Computed values

AgRhMg2Sb2 in P-4m2, no. 115 by r2SCAN+rVV10 => crystallographic density D_x 6.59 g/cm³, signed distance to the hull of all other phases (positive above) 37 meV per atom, atomisation energy per atom 3.45 eV/atom, DOS at the Fermi level 0.38 per eV per atom
Sr15CuO32 in C2/m, no. 12 by r2SCAN0 => crystallographic density D_x 4.80 g/cm³, signed distance to the hull of all other phases (positive above) 30 meV per atom
Cs3GeTe3 in C2/c by r2SCAN+rVV10 => crystallographic density D_x 4.65 g/cm³, signed distance to the hull of all other phases (positive above) -26 meV per atom, atomisation energy per atom 3.00 eV/atom
Na3Sc8Zr3S16 in P63/mmc by r²SCAN => crystallographic density D_x 3.36 g/cm³, signed distance to the hull of all other phases (positive above) 70 meV per atom, atomisation energy per atom 5.32 eV/atom, DOS at the Fermi level 0.31 per eV per atom
Zn16AuGe8Si8As31 in P1, no. 1 by r2SCANh => crystallographic density D_x 5.18 g/cm³, signed distance to the hull of all other phases (positive above) 45 meV per atom
Ba4AsSe3 in I4/mmm by r2SCAN+rVV10 => crystallographic density D_x 4.92 g/cm³, signed distance to the hull of all other phases (positive above) 106 meV per atom, atomisation energy per atom 4.53 eV/atom, DOS at the Fermi level 0.27 per eV per atom
Y-123 (Cu3YBa2O7) by r²SCAN => crystallographic density D_x 6.43 g/cm³, atomisation energy per atom 5.12 eV/atom, DOS at the Fermi level 0.194 per eV per atom; vs experimental value: density = 6.39 g/cm³
Nd8Ni4O17 in I41/amd by r2SCAN+U => crystallographic density D_x 7.59 g/cm³, signed distance to the hull of all other phases (positive above) 45 meV per atom, DOS at the Fermi level 0.10 per eV per atom
Hf7WO16 in P1 by r²SCAN => crystallographic density D_x 10.59 g/cm³, signed distance to the hull of all other phases (positive above) 70 meV per atom, atomisation energy per atom 7.60 eV/atom
SnPbP4N8 in Cm, no. 8 by r2SCAN+rVV10 => crystallographic density D_x 4.82 g/cm³, signed distance to the hull of all other phases (positive above) -2 meV per atom, atomisation energy per atom 4.74 eV/atom
Na15CuC8N16 in Cm, no. 8, no spin by r²SCAN => crystallographic density D_x 2.38 g/cm³, atomisation energy per atom 4.45 eV/atom
WInO3 in Pm-3m, no. 221 by r²SCAN => crystallographic density D_x 9.17 g/cm³, signed distance to the hull of all other phases (positive above) 212 meV per atom, atomisation energy per atom 5.45 eV/atom, DOS at the Fermi level 0.22 per eV per atom